First-principles data

crystal; space group; case; method; remark; result
Sn0.25Ir0.75O2; P42/mnm; random alloy; r2SCAN meta-GGA; -; mean sizes of spin moments in atomic spheres (Ir) 0.14 μB
monoclinic ZrO2; P21/c; Cd on Zr's site, in the growth that favours it most; r2SCAN with HSE06 band edges; further charges may be stable; formation energy with Fermi level in mid gap 0.68 eV
CuAuGa2Se4; I-42m; -; r2SCAN meta-GGA; -; "field gradient Vzz (Au) -4.60 ×10²¹ V/m²; field gradient's asymmetry (Au) 0.00"
laitakarite (Bi4Se3); R-3m; -; r2SCAN with spin–orbit coupling; The undoped crystal's own electrons and holes change the coefficient by 10 μV/K or more up to 10²⁰ per cm³ at 300 K, up to 10²⁰ at 600 K and up to 10²¹ at 900 K, and the second set's often at heavier doping and lower temperature too. Those values, of which some even have their sign reversed, hang on the overlap, and on giving electrons and holes the same relaxation time. r2SCAN can close a real gap. HSE06 gives these bands no gap; undoped Seebeck coefficient with scattering by density of states (900 K) 3 μV/K
HfSe3 on BiOBr; -; -; r2SCAN+rVV10; -; interface dipole 0.007 eV
β-RbCuC2; -; -; r2SCAN shifted to the HSE06 gap; -; Abbe number 8.5
Li3 Sn4 Zn2; P63/mmc; -; HSE06 with spin–orbit coupling; -; undoped Seebeck coefficient (300 K) 6 μV/K
Al1 Cr1 Se3; Pnma; -; r2SCAN meta-GGA; -; "Curie temperature 45 K; spin wave stiffness 20 meV Å²; exchange stiffness 0.20 pJ/m"
Au1 C2 P1 Sc4; P-6m2; Mössbauer signal from 197Au nuclei; r2SCAN meta-GGA; -; "quadrupole splitting (Au) 2.88 mm/s; field gradient Vzz (Au) 27.2 ×10²¹ V/m²; field gradient's asymmetry (Au) 0.00"
Al2 Cu1 Mn1; P4/mmm; -; r2SCAN with spin–orbit coupling; -; "orbital moments (spins along c, Mn) 0.018 μB; orbital moments (spins along a, Mn) 0.014 μB"
elpasolite-type (NH4)2NaInF6; -; holes in the valence band; HSE06 with spin–orbit coupling; The holes are so heavy that they may hop rather than move in bands, which the calculation assumes; "Seebeck coefficient at 900 K (doping 1e+18 per cm³) 958 μV/K; Seebeck coefficient at 900 K (doping 1e+19 per cm³) 760 μV/K; Seebeck coefficient at 900 K (doping 1e+20 per cm³) 561 μV/K; Seebeck coefficient at 900 K (doping 1e+21 per cm³) 362 μV/K"
Cu1 Ge2 Mn1 Y1; I-4m2; -; r2SCAN with spin–orbit coupling; -; "orbital moments (spins along c, Mn) 0.011 μB; orbital moments (spins along a, Mn) 0.013 μB"
Fe1 Ta4 W3; Pmmm; -; r2SCAN meta-GGA; -; "Neel temperature 184 K; mean field temperature 325 K; Curie Weiss temperature 183 K; magnon bandwidth 211 meV; fastest magnon speed 33 km/s"
O3 W1; P-421m; Cl_O, Wyckoff position 4e (0.24, 0.74, 0.51), at the chemical potential limit most favorable to the defect; r2SCAN with HSE06 band edges; "further charges may be stable; The perfect crystal gains by a distortion that a defect or a carrier set off in another calculation, so it is probably unstable at 0 K, and these numbers are for the undistorted form"; formation energy with Fermi level at valence band top (charge 0) 0.87 eV
Ba2 Sn1; Pnma; holes in the valence band; HSE06 with spin–orbit coupling; -; "highest power factor over relaxation time (300 K) 4.6 ×10¹⁰ W/(m K² s); highest power factor over relaxation time (600 K) 12 ×10¹⁰ W/(m K² s); highest power factor over relaxation time (900 K) 18 ×10¹⁰ W/(m K² s)"
Al4 Fe1 Ir3; P4/mmm; -; r2SCAN meta-GGA; -; "least unscreened plasma energy over polarisations 4.09 eV; lowest plasmon 23.49 eV; width of hyperbolic range 0.00 eV"